Simulation summary

C4H4CuN3O3 in Pnma, #62 by r2SCAN and r2SCAN+rVV10 → ε∞ 4.17, lattice contribution to the static dielectric constant 1.78, index of refraction (n) 2.04, birefringence δ 0.864, below-gap reflectance 0.117, high-frequency polarizability α∞ 18.4 Å³ per formula unit
Sr3GaRhO6 in R-3c, #167 by r²SCAN → ε∞ 4.44, lattice contribution to the static dielectric constant 9.01, index of refraction (n) 2.11, birefringence δ 0.214, below-gap reflectance 0.127, high-frequency polarizability α∞ 18.6 Å³ per formula unit
Cs3V2Cl9 in P63/mmc by HSE → ε∞ 3.00, index of refraction (n) 1.73, birefringence δ 0.010, below-gap reflectance 0.072, high-frequency polarizability α∞ 37.9 Å³ per formula unit
Sn3(PO4)2 in P2_1/c, #14 by r²SCAN → ε∞ 3.32, lattice contribution to the static dielectric constant 4.80, index of refraction (n) 1.82, birefringence δ 0.041, below-gap reflectance 0.085, high-frequency polarizability α∞ 23.4 Å³ per formula unit